r2SCAN+rVV10 predicts that a C atom (in a molecule with no bond to the surface; bonded to 3 H and S) of intact adsorbed MeSO3H on α-cristobalite SiO2 (101) with a trimethylsiloxy grafting density of 2.4 nm⁻² and a surface OH density of 2.4 nm⁻² (0.61 nm⁻² coverage) (remark: one of several forms of this termination) has a bond length C-H of 1.09 Å, a bond length C-S of 1.76 Å and a height above the adsorbate-free surface's top heavy atom of 0.1 Å.